DFT results

1. La8GeSe4S3 (space group R-3m, #166): LDA bulk modulus 84 GPa
2. AlRuNbMg (space group F-43m, #216): PET-MAD-S 1.6 (machine-learned potential) bulk modulus 156 GPa
3. ordered GaAlSTe1.5Se0.5 (space group P1, #1): r²SCAN bulk modulus 28 GPa
4. Ir3RuS8 (space group R-3, #148): MACE-MPA-0 (machine-learned potential) bulk modulus 192 GPa
5. ordered MgTe0.5S0.5 (space group Cm, #8): PET-OMAD-S (machine-learned potential) bulk modulus 42 GPa
6. ZrCu2F8 (space group I422, #97): GGA-PBEsol bulk modulus 47 GPa
7. ScZrN2 (space group R-3m): PET-OMAD-S (machine-learned potential) bulk modulus 223 GPa
8. ordered BiI2.5Br0.5 (space group P1, #1): rVV10 bulk modulus 14 GPa